Relaxed structures from a DFT study of these cases:
- Rh in place of one Si atom in the top plane of the Si-terminated NbSi2(10-12) surface
- Rh in place of one Si atom 0.4 Å below the Si-terminated NbSi2(10-12) surface
- Rh in place of one Si atom 1.9 Å below the Si-terminated NbSi2(10-12) surface
- Rh in place of one Si atom 4.1 Å below the Si-terminated NbSi2(10-12) surface

They can include metastable forms, forms that only their symmetry keeps from distorting, and reference structures, such as a clean host or a free molecule. Many lattices were held, and may come from another functional. Learned potentials proposed many of the starting structures, and made any amorphous part.

A slab (24 Nb, 1 Rh and 51 Si atoms), relaxed in rev-vdW-DF2 with the first 24 atoms held:
76
Lattice="9.6135 0 0 0 10.6258 0 0 0 23.9" pbc="T T F"
Si 1.15 6.619 5.537
Si 5.957 6.619 5.537
Si 3.553 10.208 5.5
Si 8.36 10.208 5.5
Si 2.403 2.51 5.987
Si 7.21 2.51 5.987
Si 3.657 5.579 6.362
Si 8.464 5.579 6.362
Nb 1.202 9.098 6.381
Nb 6.008 9.098 6.381
Nb 0 1.47 6.812
Nb 4.807 1.47 6.812
Nb 1.202 4.468 7.243
Nb 6.008 4.468 7.243
Si 3.657 7.987 7.262
Si 8.464 7.987 7.262
Si 2.403 0.43 7.637
Si 7.21 0.43 7.637
Si 3.553 3.358 8.124
Si 8.36 3.358 8.124
Si 1.15 6.947 8.087
Si 5.957 6.947 8.087
Si 0 9.874 8.573
Si 4.807 9.874 8.573
Si 1.253 2.304 8.93
Si 6.065 2.305 8.918
Nb 3.592 5.833 8.972
Nb 8.4 5.836 8.982
Nb 2.392 8.824 9.415
Nb 7.199 8.822 9.416
Nb 3.603 1.201 9.841
Nb 8.411 1.203 9.833
Si 1.237 4.719 9.824
Si 6.054 4.71 9.825
Si 4.803 7.801 10.228
Si 9.604 7.8 10.22
Si 1.136 0.089 10.73
Si 5.945 0.087 10.715
Si 3.541 3.693 10.679
Si 8.364 3.692 10.695
Si 2.379 6.624 11.148
Si 7.184 6.629 11.162
Nb 6.027 2.572 11.534
Nb 1.201 2.586 11.553
Si 3.65 9.686 11.566
Si 8.461 9.694 11.565
Nb 4.801 5.606 11.959
Nb 9.606 5.61 11.972
Si 3.63 1.482 12.439
Si 8.477 1.473 12.433
Nb 1.175 8.563 12.42
Nb 5.989 8.58 12.448
Si 2.377 4.565 12.797
Si 7.205 4.555 12.819
Si 6 0.423 13.295
Si 3.54 7.457 13.28
Si 8.316 7.461 13.294
Si 1.169 0.412 13.364
Si 4.757 3.449 13.551
Si 0.011 3.323 13.808
Nb 3.55 9.938 14.14
Nb 8.388 9.944 14.149
Si 6.003 6.396 14.282
Si 1.18 6.463 14.297
Nb 7.207 2.336 14.511
Nb 2.449 2.362 14.549
Nb 3.593 5.308 14.945
Nb 8.426 5.316 14.937
Si 1.234 8.957 15.063
Si 5.977 9.069 15.077
Si 0.044 1.359 15.335
Si 4.968 0.989 15.479
Si 1.158 4.4 15.724
Si 3.925 7.743 15.671
Si 8.807 7.737 15.683
Rh 5.11 3.27 15.806

A slab (24 Nb, 1 Rh and 51 Si atoms), relaxed in rev-vdW-DF2 with the first 24 atoms held:
76
Lattice="9.6135 0 0 0 10.6258 0 0 0 23.9" pbc="T T F"
Si 1.15 6.619 5.537
Si 5.957 6.619 5.537
Si 3.553 10.208 5.5
Si 8.36 10.208 5.5
Si 2.403 2.51 5.987
Si 7.21 2.51 5.987
Si 3.657 5.579 6.362
Si 8.464 5.579 6.362
Nb 1.202 9.098 6.381
Nb 6.008 9.098 6.381
Nb 0 1.47 6.812
Nb 4.807 1.47 6.812
Nb 1.202 4.468 7.243
Nb 6.008 4.468 7.243
Si 3.657 7.987 7.262
Si 8.464 7.987 7.262
Si 2.403 0.43 7.637
Si 7.21 0.43 7.637
Si 3.553 3.358 8.124
Si 8.36 3.358 8.124
Si 1.15 6.947 8.087
Si 5.957 6.947 8.087
Si 0 9.874 8.573
Si 4.807 9.874 8.573
Si 1.255 2.304 8.926
Si 6.061 2.299 8.925
Nb 3.595 5.833 8.976
Nb 8.4 5.833 8.979
Nb 2.39 8.824 9.418
Nb 7.199 8.823 9.414
Nb 3.599 1.197 9.834
Nb 8.407 1.197 9.829
Si 1.246 4.714 9.823
Si 6.049 4.71 9.826
Si 4.794 7.806 10.22
Si 9.602 7.801 10.22
Si 1.137 0.089 10.726
Si 5.941 0.08 10.738
Si 3.558 3.691 10.689
Si 8.37 3.691 10.688
Si 2.385 6.626 11.152
Si 7.184 6.626 11.155
Nb 1.213 2.58 11.544
Nb 6.021 2.57 11.544
Si 3.646 9.692 11.579
Si 8.444 9.688 11.57
Nb 0.001 5.616 11.957
Nb 4.807 5.611 11.98
Si 3.675 1.467 12.437
Si 8.474 1.469 12.417
Nb 1.171 8.561 12.43
Nb 5.981 8.576 12.418
Si 2.375 4.569 12.786
Si 7.207 4.573 12.769
Si 1.187 0.388 13.341
Si 8.315 7.44 13.298
Si 3.546 7.484 13.275
Si 5.949 0.415 13.44
Si 4.791 3.388 13.662
Si 0.004 3.351 13.759
Nb 8.375 9.921 14.148
Nb 3.57 9.949 14.174
Si 5.985 6.354 14.341
Si 1.165 6.467 14.317
Nb 2.399 2.366 14.495
Nb 7.241 2.376 14.478
Nb 3.589 5.283 14.922
Nb 8.338 5.244 14.952
Si 6.003 8.875 15.036
Si 1.189 8.955 15.076
Si 0.031 1.337 15.285
Si 4.84 1.588 15.455
Si 1.132 4.383 15.701
Si 3.728 7.732 15.684
Si 8.735 7.702 15.709
Rh 5.734 4.013 15.827

A slab (24 Nb, 1 Rh and 51 Si atoms), relaxed in rev-vdW-DF2 with the first 24 atoms held:
76
Lattice="9.6135 0 0 0 10.6258 0 0 0 23.9" pbc="T T F"
Si 1.15 6.619 5.537
Si 5.957 6.619 5.537
Si 3.553 10.208 5.5
Si 8.36 10.208 5.5
Si 2.403 2.51 5.987
Si 7.21 2.51 5.987
Si 3.657 5.579 6.362
Si 8.464 5.579 6.362
Nb 1.202 9.098 6.381
Nb 6.008 9.098 6.381
Nb 0 1.47 6.812
Nb 4.807 1.47 6.812
Nb 1.202 4.468 7.243
Nb 6.008 4.468 7.243
Si 3.657 7.987 7.262
Si 8.464 7.987 7.262
Si 2.403 0.43 7.637
Si 7.21 0.43 7.637
Si 3.553 3.358 8.124
Si 8.36 3.358 8.124
Si 1.15 6.947 8.087
Si 5.957 6.947 8.087
Si 0 9.874 8.573
Si 4.807 9.874 8.573
Si 1.251 2.301 8.932
Si 6.059 2.304 8.926
Nb 3.591 5.833 8.974
Nb 8.404 5.834 8.975
Nb 2.392 8.821 9.413
Nb 7.201 8.823 9.414
Nb 3.601 1.199 9.833
Nb 8.41 1.202 9.831
Si 1.243 4.711 9.831
Si 6.059 4.715 9.819
Si 4.795 7.798 10.225
Si 9.607 7.794 10.223
Si 1.141 0.087 10.734
Si 5.946 0.102 10.709
Si 3.545 3.683 10.687
Si 8.362 3.697 10.697
Si 2.393 6.614 11.164
Si 7.198 6.622 11.155
Nb 6.004 2.594 11.542
Nb 1.201 2.577 11.558
Si 3.65 9.7 11.56
Si 8.459 9.698 11.564
Nb 0.004 5.599 11.991
Nb 4.801 5.582 11.962
Si 3.662 1.506 12.439
Si 8.473 1.492 12.436
Nb 1.176 8.562 12.429
Nb 6.002 8.586 12.406
Si 2.403 4.556 12.812
Si 7.204 4.514 12.851
Si 5.968 0.428 13.282
Si 3.543 7.462 13.267
Si 8.345 7.47 13.279
Si 1.168 0.389 13.378
Si 0.018 3.351 13.789
Si 4.829 3.359 13.784
Si 6.103 6.382 14.059
Nb 3.557 9.942 14.136
Nb 8.375 9.946 14.149
Si 1.238 6.435 14.325
Nb 2.412 2.341 14.513
Nb 7.205 2.298 14.515
Nb 3.61 5.296 14.943
Nb 8.459 5.325 14.934
Si 5.931 9.068 15.046
Si 1.13 8.853 15.052
Si 0.024 1.399 15.325
Si 4.928 1.252 15.352
Si 1.192 4.363 15.736
Si 3.683 7.784 15.694
Si 8.235 7.788 15.702
Rh 5.916 7.033 16.233

A slab (24 Nb, 1 Rh and 51 Si atoms), relaxed in rev-vdW-DF2 with the first 24 atoms held:
76
Lattice="9.6135 0 0 0 10.6258 0 0 0 23.9" pbc="T T F"
Si 1.15 6.619 5.537
Si 5.957 6.619 5.537
Si 3.553 10.208 5.5
Si 8.36 10.208 5.5
Si 2.403 2.51 5.987
Si 7.21 2.51 5.987
Si 3.657 5.579 6.362
Si 8.464 5.579 6.362
Nb 1.202 9.098 6.381
Nb 6.008 9.098 6.381
Nb 0 1.47 6.812
Nb 4.807 1.47 6.812
Nb 1.202 4.468 7.243
Nb 6.008 4.468 7.243
Si 3.657 7.987 7.262
Si 8.464 7.987 7.262
Si 2.403 0.43 7.637
Si 7.21 0.43 7.637
Si 3.553 3.358 8.124
Si 8.36 3.358 8.124
Si 1.15 6.947 8.087
Si 5.957 6.947 8.087
Si 0 9.874 8.573
Si 4.807 9.874 8.573
Si 1.251 2.305 8.931
Si 6.061 2.306 8.926
Nb 3.593 5.836 8.979
Nb 8.401 5.837 8.977
Nb 2.394 8.819 9.415
Nb 7.197 8.822 9.412
Nb 3.598 1.199 9.831
Nb 8.413 1.202 9.831
Si 1.249 4.718 9.823
Si 6.047 4.72 9.829
Si 0.004 7.796 10.246
Si 4.794 7.801 10.226
Si 1.144 0.082 10.716
Si 5.934 0.094 10.716
Si 3.56 3.694 10.693
Si 8.36 3.694 10.688
Si 2.377 6.64 11.158
Si 7.186 6.623 11.151
Nb 6.007 2.584 11.543
Si 8.458 9.688 11.544
Nb 1.201 2.586 11.566
Si 3.645 9.692 11.567
Nb 0.006 5.598 11.957
Nb 4.812 5.606 11.986
Si 3.675 1.482 12.431
Si 8.438 1.486 12.407
Nb 5.996 8.58 12.412
Nb 1.169 8.589 12.482
Si 7.207 4.541 12.805
Si 2.393 4.56 12.793
Si 5.956 0.412 13.312
Si 1.137 0.453 13.288
Si 8.329 7.45 13.267
Si 3.509 7.471 13.303
Si 4.822 3.322 13.797
Si 9.611 3.281 13.83
Nb 3.558 9.952 14.149
Nb 8.342 9.964 14.104
Si 1.214 6.404 14.237
Si 6.003 6.479 14.304
Nb 2.421 2.348 14.48
Nb 7.239 2.314 14.522
Nb 3.626 5.29 14.932
Nb 8.441 5.298 14.938
Si 6.043 8.996 15.058
Si 1.17 9.483 15.233
Si 4.886 1.335 15.327
Rh 0.171 1.124 15.464
Si 9.015 7.781 15.569
Si 1.205 4.384 15.705
Si 6.017 4.385 15.677
Si 4.002 7.736 15.677

A slab (24 Nb, 1 Rh and 51 Si atoms), relaxed in rev-vdW-DF2 with the first 24 atoms held:
76
Lattice="9.6135 0 0 0 10.6258 0 0 0 23.9" pbc="T T F"
Si 1.15 6.619 5.537
Si 5.957 6.619 5.537
Si 3.553 10.208 5.5
Si 8.36 10.208 5.5
Si 2.403 2.51 5.987
Si 7.21 2.51 5.987
Si 3.657 5.579 6.362
Si 8.464 5.579 6.362
Nb 1.202 9.098 6.381
Nb 6.008 9.098 6.381
Nb 0 1.47 6.812
Nb 4.807 1.47 6.812
Nb 1.202 4.468 7.243
Nb 6.008 4.468 7.243
Si 3.657 7.987 7.262
Si 8.464 7.987 7.262
Si 2.403 0.43 7.637
Si 7.21 0.43 7.637
Si 3.553 3.358 8.124
Si 8.36 3.358 8.124
Si 1.15 6.947 8.087
Si 5.957 6.947 8.087
Si 0 9.874 8.573
Si 4.807 9.874 8.573
Si 1.25 2.306 8.932
Si 6.055 2.301 8.92
Nb 3.588 5.834 8.972
Nb 8.403 5.832 8.98
Nb 2.387 8.825 9.409
Nb 7.197 8.822 9.415
Nb 3.61 1.204 9.836
Nb 8.408 1.2 9.832
Si 1.242 4.72 9.829
Si 6.047 4.711 9.834
Si 4.792 7.795 10.222
Si 9.602 7.798 10.219
Si 1.143 0.099 10.72
Si 5.943 0.088 10.721
Si 3.568 3.691 10.687
Si 8.349 3.695 10.706
Si 2.385 6.625 11.161
Si 7.198 6.607 11.166
Nb 1.186 2.594 11.55
Nb 6.029 2.555 11.507
Si 3.65 9.707 11.558
Si 8.464 9.703 11.556
Nb 0.008 5.601 11.985
Nb 4.807 5.62 11.986
Si 3.668 1.517 12.43
Si 8.471 1.494 12.444
Nb 1.181 8.576 12.405
Nb 5.993 8.571 12.407
Si 2.452 4.523 12.817
Si 7.133 4.557 12.847
Si 1.191 0.409 13.337
Si 6.029 0.384 13.313
Si 3.527 7.464 13.303
Si 8.345 7.469 13.28
Si 0.002 3.356 13.793
Rh 4.863 3.385 13.839
Nb 3.569 9.942 14.123
Nb 8.4 9.943 14.139
Si 1.186 6.501 14.311
Si 5.986 6.515 14.309
Nb 2.429 2.383 14.499
Nb 7.221 2.364 14.545
Nb 8.418 5.318 14.955
Nb 3.587 5.38 15.011
Si 1.226 8.979 15.039
Si 6.038 8.97 15.039
Si 4.891 1.303 15.235
Si 0.053 1.364 15.304
Si 1.18 4.433 15.699
Si 5.975 4.518 15.744
Si 3.92 7.82 15.719
Si 8.778 7.75 15.681

A slab (24 Nb, 1 Rh and 51 Si atoms), relaxed in rev-vdW-DF2 with the first 24 atoms held:
76
Lattice="9.6135 0 0 0 10.6258 0 0 0 23.9" pbc="T T F"
Si 1.15 6.619 5.537
Si 5.957 6.619 5.537
Si 3.553 10.208 5.5
Si 8.36 10.208 5.5
Si 2.403 2.51 5.987
Si 7.21 2.51 5.987
Si 3.657 5.579 6.362
Si 8.464 5.579 6.362
Nb 1.202 9.098 6.381
Nb 6.008 9.098 6.381
Nb 0 1.47 6.812
Nb 4.807 1.47 6.812
Nb 1.202 4.468 7.243
Nb 6.008 4.468 7.243
Si 3.657 7.987 7.262
Si 8.464 7.987 7.262
Si 2.403 0.43 7.637
Si 7.21 0.43 7.637
Si 3.553 3.358 8.124
Si 8.36 3.358 8.124
Si 1.15 6.947 8.087
Si 5.957 6.947 8.087
Si 0 9.874 8.573
Si 4.807 9.874 8.573
Si 1.26 2.304 8.931
Si 6.053 2.302 8.934
Nb 3.588 5.833 8.972
Nb 8.401 5.836 8.976
Nb 2.388 8.838 9.413
Nb 7.181 8.809 9.374
Nb 3.604 1.202 9.831
Nb 8.404 1.199 9.827
Si 1.233 4.723 9.821
Si 6.05 4.719 9.827
Si 4.79 7.801 10.217
Si 9.562 7.855 10.24
Si 1.064 0.081 10.733
Si 3.552 3.696 10.687
Si 8.356 3.685 10.687
Si 6.029 0.08 10.767
Si 2.374 6.623 11.148
Si 7.173 6.637 11.132
Nb 1.209 2.584 11.547
Nb 5.997 2.597 11.548
Si 3.649 9.705 11.557
Rh 8.435 9.704 11.717
Nb 4.791 5.602 11.981
Nb 9.606 5.599 11.975
Si 3.654 1.483 12.431
Nb 1.204 8.565 12.423
Nb 5.945 8.557 12.432
Si 8.436 1.45 12.45
Si 2.384 4.561 12.792
Si 7.187 4.56 12.788
Si 8.329 7.549 13.179
Si 1.174 0.403 13.349
Si 3.513 7.449 13.3
Si 6.01 0.393 13.361
Si 9.598 3.347 13.756
Si 4.801 3.353 13.783
Nb 3.555 9.928 14.132
Si 1.18 6.488 14.301
Si 5.976 6.499 14.318
Nb 8.361 9.988 14.36
Nb 2.405 2.374 14.498
Nb 7.199 2.384 14.516
Nb 3.59 5.311 14.944
Nb 8.401 5.31 14.913
Si 1.194 8.963 15.056
Si 5.967 8.971 15.076
Si 4.851 1.337 15.286
Si 0.068 1.381 15.301
Si 8.616 7.739 15.606
Si 1.16 4.396 15.667
Si 5.965 4.415 15.684
Si 3.889 7.752 15.703
